thermal ALD of HfN on Hf/N-terminated HfN(100) from Hf(N(CH3)2)3Cp, then NH3, then H2, doses: 10 Pa for 2 s then 100 Pa for 10 s then 100 Pa for 10 s, with 5 s purges
functional: a mean-field microkinetic model on RPBE//rev-vdW-DF2 (worse than guessing on published processes)
remark: this model missed its lab check; the model lacks some of a nitride's states, so a lack of growth may be false; growth from the precursor alone may be false; the model has no sink for the precursor's carbon, so any that stays limits growth; saturation is unsure, as dense layers rebuild the surface; no growth of HfN; that may be false, as this functional puts deposition too far uphill
net Hf growth per cycle (400 °C): 0.00 atoms/nm²
net N growth per cycle (400 °C): 0.00 atoms/nm²